Computed values

2H-AlN, nearest-neighbor O_N–Y_Al pair, charge 0, spin 1/2, about C1 symmetry, nucleus: Al with 4 N at 1.86 to 1.90 Å, 3.09 Å from the atom with the most spin by DD-PBE0 on HSE06 geometries (remark: this charge is never the stable one; the isotropic part lacks core polarization) => isotropic component of the aluminum-27 hyperfine interaction 34.5 MHz, ²⁷Al dipolar hyperfine coupling b (A_∥ = a_iso + 2b) 2.15 MHz
sapphire (Al2O3), Ru_i center, charge +3, spin 1/2, about C1 symmetry, nucleus: Al with 6 O at 1.80 to 2.12 Å, 3.49 Å from the atom with the most spin by r²SCAN on HSE06 geometries (remark: the isotropic part lacks core polarization) => isotropic component of the aluminum-27 hyperfine interaction 7.62 MHz, ²⁷Al dipolar hyperfine coupling b (A_∥ = a_iso + 2b) 1.03 MHz
alpha-quartz GeO2 in P3_121, nearest-neighbor Al_Ge–N_O pair, charge +1, spin 1/2, about C1 symmetry, nucleus: Al with 3 O at 1.68 to 1.89 Å and 1 N at 1.94 Å, part of the defect, 1.94 Å from the atom with the most spin by HSE06 (remark: the isotropic part lacks core polarization) => isotropic component of the aluminum-27 hyperfine interaction -19.6 MHz, ²⁷Al dipolar hyperfine coupling b (A_∥ = a_iso + 2b) 1.67 MHz